We ran r2SCAN+rVV10//rev-vdW-DF2 on on Mo(111), the step BHOC(CH₃)(CHC(CH₃)(O))(a) → acac(a) + BH(a) (acac: acetylacetonate) (remark: not checked against measurements) and found that its reaction energy for separately adsorbed reactants and products is -0.28 eV.
We ran RPBE//rev-vdW-DF2 on the elementary step cyclo[C(CCH₂)CHCH(O)CHCH]* + O* -> cyclo[C(CCH)CHCH(O)CHCH]* + OH* on the Ru(101̄1) surface (remark: not checked against measurements) and found that its reaction energy for separately adsorbed reactants and products is 0.31 eV.